Computed values

Crystal  Symmetry  System  Theory  Result
Ge1 Se2  #122  (1 1 0) surface, 8.5-Å-thick slab  HSE06  IP 6.8 eV
HfZr3O8  Amm2  neutral Hf-on-Zr antisite (site 2 of 2), 24-atom cell  PBE  avg. 1NN radial relaxation around the defect (+ outward, − inward) -0.018 Å; largest displacement of a host atom 0.018 Å
Zr3TiN4  Pm-3m  neutral Zr-on-Ti antisite, 32-atom cell  PBE  avg. 1NN radial relaxation around the defect (+ outward, − inward) 0.045 Å; largest displacement of a host atom 0.045 Å
As1 Be6 Bi1 P2  #42  -  r2SCAN  v_t (polycrystal) 3.694 km/s; elastic Debye temperature θ_D 491.5 K
gallium aluminum arsenide Ga2AlAs3  #4  neutral Al antisite on the As site (AlAs) (next to 1 Al and 3 Ga), supercell of 24 atoms  r2SCAN  avg. 1NN radial relaxation around the defect (+ outward, − inward) 0.047 Å; largest displacement of a host atom 0.119 Å
tantalum niobium germanide Ta2NbGe6  #21  -  r2SCAN  mean density of states in a window of roughly ±0.4 eV centred on E_F 0.316 states/eV per atom
WMo  P21/m  (001) surface, 15.4 Å film  r2SCAN  mean density of states in a window of roughly ±0.2 eV centred on E_F 0.600 states/eV per atom
C2 Si1 Zr1  #186  -  PBEsol  electron effective mass m* 0.45 m_e